DFT results

Q: What does SevenNet-0 (machine-learned potential) give for Ba2ScBiO6 in No. 148 (biaxially strained by -1% in the (0001) plane) (remark: doubtful; without LO-TO splitting)?
A: The top zone-centre optical mode is 664 cm-1.

Task: estimate the PET-OMat-S (machine-learned potential) result for quaternary Heusler CrFeCoGe (remark: without LO-TO splitting).
Answer: top zone-centre optical mode 248 cm-1

Q: What does HSE06 give for TaRh2Al in No. 123 (remark: without LO-TO splitting)?
A: The top zone-centre optical mode is 346 cm-1.

Task: estimate the r²SCAN result for Pd2Ag3 in No. 166 (remark: without LO-TO splitting).
Answer: top zone-centre optical mode 192 cm-1